Simulation summary

compound; space group; case; functional; remark; result; experimental value
V8Ta3Hf; #156; -; TM; doubtful: it includes the strain energy of another functional's geometry; formation enthalpy -0.09 eV/atom; -
L21 Co2FeSi; -; Na substitutional on Co, 1-in-16 replacement; r2SCAN; -; "a-axis lattice constant 5.637 Å; mean dopant-site bond length (CN = 8) 2.518 Å; atomic volume change ΔΩ/Ω0 2.011 %"; -
Sc8C2O; #12; -; SevenNet-0 (machine-learned potential); -; B0 109 GPa; -
HfTaN; P4/nmm; (100) surface, 8.2 Å film; HSE06; -; vacuum work function 3.31 eV; -
HfZrMnFe; F-43m; -; r2SCAN; doubtful: the cell may not be fully relaxed; "average DOS within approximately ±0.4 eV of the Fermi level 1.041 states/eV per atom; spin polarisation of the electronic states near the Fermi level -41.99 %; largest on-site spin moment 2.557 μ_B"; -
InCuPd2Sc4; #166; -; r2SCAN; -; average DOS within approximately ±0.4 eV of the Fermi level 0.661 states/eV per atom; -
Cu5Mg; -; (110)-cut slab, about 10 Å thick ({311} on the underlying cubic axes), with Au for the outermost Cu; PBEsol; -; "average nearest-neighbour interatomic distance 2.502 Å; thickness between the outermost atoms 9.485 Å; distance from a substituted site to the nearest host atom in the film 2.542 Å"; -
Zn2GeO4; #148; -; r2SCAN+D3(BJ); -; "mean high-frequency relative permittivity 3.292; static refractive index n(0) averaged over directions 1.814; birefringence n∥ − n⊥ relative to the optic axis 0.035"; refractive index = 1.802 (at 589 nm, greatest principal value)
BiMnCsCl6; #149; (11-20) surface, 6.8 Å film; r2SCAN; -; VBM depth below vacuum 6.89 eV; -
GaMg3Ca2; #166; neutral Ga_{Mg}, 24-atom cell; PBEsol; -; average DOS within approximately ±0.4 eV of the Fermi level 0.595 states/eV per atom; -
CuLaBaS3; #62; Pb_{Cu}, 1 in 8; PET-MAD-S 1.6+D3(BJ) (machine-learned potential); -; ΔE_sub 2.50 eV; -
Fe2P2O7; #14; neutral Vac_{O} (site 1 of 4), 44-atom cell; HSE06; doubtful; calculated largest energy gap near the Fermi level 3.799 eV; -